[DFT (PBEsol)] trigonal Ga2BP3 [#156], (0001) plane strained biaxially by -1.5%: lowest ω_opt(Γ) (< 0 if imaginary) = 73.99 cm⁻¹, average κL at room temperature = 37.09 W/(m K), lattice thermal conductivity κ⊥ (normal to c) at room temperature = 37.45 W/(m K), lattice thermal conductivity κL along c at room temperature = 36.38 W/(m K), average lattice thermal conductivity of the isotopically pure crystal at room temperature = 39.14 W/(m K)